Computed values

Within HSE12, CoPt2Ge4 (C2/m) is found to have a density of states within about 0.2 eV of the Fermi level of 0.215 states/eV per atom. Within SevenNet-0 (machine-learned potential), Pb3Al2La2Ge (P3m1, No. 156) is found to have a bulk modulus of 43 GPa. Within HISS, Ir2WV (Imma, No. 74) is found to have a density of states within about 0.4 eV of the Fermi level of 0.345 states/eV per atom. The (11-20) surface of ordered Cd0.8Hg0.2S0.8Se0.2 (R3m, No. 160) (8.3 Å thick) was studied in HSE06, where its surface energy equals 0.3 J/m². The (010) surface of Mg2RaS3 (Immm, No. 71) (10.4 Å thick) was studied in r²SCAN, where its surface energy equals 0.5 J/m². A slab cut parallel to the (11-20) plane of AlCu2Ba (~13 Å thick, indexed on the ordered crystal's axes, outermost Ba replaced by Ca) was studied in HSE06, where its work function equals 3.8 eV. The (100) surface of Zn2BaSb2 (P4/nmm, No. 129) (7.6 Å thick) was studied in LDA (remark: doubtful: it includes the strain energy of another functional's geometry), where its surface energy equals 0.6 J/m². Within r²SCAN, Va_Si^{×} (5-fold site) in CuIr4La2Si3 (P-4m2, No. 115) (supercell size: 30 atoms) is found to have a mean outward shift of the defect site's first shell of neighbours of 0.098 Å and a largest shift of a host atom of 0.549 Å. Within r2SCAN+SOC, Mo3Ta5 (P4/mmm, No. 123) is found to have a density of states within about 0.4 eV of the Fermi level of 0.897 states/eV per atom. Within MACE-MPA-0 (machine-learned potential), Ta_Pt^{×} in PtRu2Ta (P4/mmm, No. 123) (32-atom supercell, referenced to the pure elements) is found to have a formation energy of 1.5 eV. The (110) surface of Cs2Rh2NiS4 (Fmmm) (5.1 Å film) was studied in HSE03, where its largest spin moment on one atom equals 0.922 μB. Ta_Te^{×} (site 3 of 4) in WTa2Se2Te4 (P3m1, No. 156) (supercell size: 36 atoms) was studied in HSE06 (remark: doubtful: the cells may differ in a second way, such as a distortion that only some of them made, so their differences needn't come from the stated change), where its density of states within about 0.4 eV of the Fermi level equals 0.321 states/eV per atom.